{"compound": "Ga4PAs2Sb", "space_group": "Pm, monoclinic", "method": "GGA-PBE", "remark": "without LO-TO splitting", "highest zone-center phonon frequency [cm⁻¹]": 320}
{"compound": "Tc2Al", "space_group": "I4/mmm, tetragonal", "system": "uniaxial strain ∥ [001]: -0.75%", "method": "r²SCAN", "remark": "without LO-TO splitting", "highest zone-center phonon frequency [cm⁻¹]": 351}
{"compound": "W6PtPd", "space_group": "P4/mmm, tetragonal", "method": "GGA-PBEsol", "computed band gap [eV]": 0.00}
{"compound": "AlBiO3", "space_group": "R-3, rhombohedral", "system": "at the lattice parameters of TiBiO3", "method": "PBE+D3(BJ)", "mean distance to the nearest neighbour [Å]": 2.019, "mean distance from the Al site to its 6 nearest neighbours [Å]": 1.985}